r²SCAN+rVV10 run on In2AuAgSe4 [#121] finished: density of states at the Fermi level with spin-orbit coupling = 0.00 per eV per atom
r²SCAN+rVV10 run on Ag2GeTe3 [Imm2] finished: ε_1 at 633 nm = 6.8, optical dielectric constant (imaginary part, 633 nm) = 5.1